r2SCAN+rVV10 run on monoclinic HfO2 (P21/c) alloyed with Ti at 12.5% of the metal sites, in-plane cell vectors of the polar phase's (001) plane scaled by 0% biaxial strain, own orientation of lowest energy, one special quasi-random Hf28Ti4O64 cell finished: volume per cation site = 33.41 Å³, mean in-plane stress (positive if tensile) = -0.1 GPa
RPBE//r2SCAN+rVV10 run on OH-terminated amorphous SiO2 (4.1 OH/nm²), reaction O-H* + Si(OEt)4 → O-Si(OEt)3* + EtOH (first ligand exchange), in-plane supercell area 1.45 nm² (remark: r2SCAN+rVV10 missed its lab check on barriers; one patch of a glass that a learned potential made) finished: activation barrier (from the adsorbed state) = 1.50 eV, transition-state energy (relative to the separated reactants) = 1.49 eV, reverse barrier (from the adsorbed products) = 1.60 eV
transition-state theory on ωB97M-V//r2SCAN+rVV10 run on ZrF4(-111) in the β phase, ligand transfer F* + Si(CH3)4 → CH3* + SiF(CH3)3, which hands CH3 to a top Zr atom (originally bonded to 6 F), 1.80 nm² slab cell (remark: r2SCAN+rVV10 missed its lab check on barriers) finished: log10 of the rate constant of crossing the barrier in s⁻¹ (from the adsorbed state, 150 °C) = -10.9, log10 of the rate constant of crossing the barrier in s⁻¹ (from the adsorbed state, 250 °C) = -6.6, log10 of the rate constant of crossing the barrier in s⁻¹ (from the adsorbed state, 350 °C) = -3.7
r2SCAN run on an O vacancy in amorphous In-Ga-Zn oxide (In:Ga:Zn = 2:1:3), mean over O sites bonded to 2 In + 1 Ga + 1 Zn (remark: a learned potential made the glass; not checked against measurements) finished: energy relative to the average O site (charge +2) = -0.02 eV
HSE06 run on ordered Sc0.125Al0.875N (space group Cm), substitutional zirconium on the scandium site, alloy with ordered site occupancies finished: distance from the Zr atom to its nearest neighbour, N (charge +1) = 2.01 Å, displacement of the Zr atom from the lattice site (charge +1) = 0.02 Å, distance from the Zr atom to its nearest neighbour, N (charge 0) = 2.02 Å, displacement of the Zr atom from the lattice site (charge 0) = 0.18 Å
transition-state theory on optB88-vdW//r2SCAN+rVV10 run on amorphous Si3N4 with 4.3×10¹⁴ cm⁻² NH2 and 4.3×10¹⁴ cm⁻² NH, MoO2Cl2 adsorbed on a full inhibitor layer of butanoic acid (bound by nPrCOOH + NH2* → C4H7O2* + NH3; 4.3 per nm²), less one molecule per cell,, 1.16 nm² supercell, gas pressure 10 Pa (remark: not checked against measurements; one patch of a glass that a learned potential made; the slab has a lower form; with estimated vibrations) finished: log10 of the equilibrium fractional coverage by the intact molecule, ignoring reactions (400 °C) = -7.0
transition-state theory on optB88-vdW//r2SCAN+rVV10 run on TiN(111) surface with a full O monolayer at bulk-continuation N sites, one in three O present as O-H, tricarbonyl(1,3-cyclohexadiene)ruthenium adsorbed, 0.93 nm² supercell, gas pressure 10 Pa (remark: not checked against measurements) finished: log10 of the equilibrium fractional coverage by the intact molecule, ignoring reactions (250 °C) = -5.8
ωB97M-V//ωB97X-D3(BJ) run on gas-phase dissociative electron attachment e⁻ + YEtCl2 → YEtCl + Cl⁻ (remark: not checked against measurements) finished: thermochemical threshold energy at 0 K = 2.01 eV